DFT results

According to r²SCAN+SOC, Co4N in Pm-3m (-1.5% biaxial strain in the (111) plane) has a magnetic moment of 1.34 Bohr magnetons per atom.